1. monoclinic HfO₂, nitrogen-for-oxygen substitution (N_O), charge -1, at a 4-fold site of O, C1 symmetry, atom: the defect's N, with 4 Hf and 2 O as neighbours: r²SCAN on-site IFC along the stiffest principal axis (rest of the lattice fixed) 23.6 eV/Å², on-site force constant along the intermediate principal axis (all other atoms fixed) 18.1 eV/Å², lowest eigenvalue of the single-atom Hessian (all other atoms frozen) 15.7 eV/Å²
2. 4H-SiC, complex formed by a beryllium-for-silicon substitution and a hydrogen interstitial defect (Be_Si–Hᵢ), 4H polytype, charge -1, nearly C3v symmetry, atom: the defect's Be, with 1 H and 3 C as neighbours: r²SCAN on-site IFC along the stiffest principal axis (rest of the lattice fixed) 13.9 eV/Å², on-site force constant along the intermediate principal axis (all other atoms fixed) 13.5 eV/Å², lowest eigenvalue of the single-atom Hessian (all other atoms frozen) 10.5 eV/Å²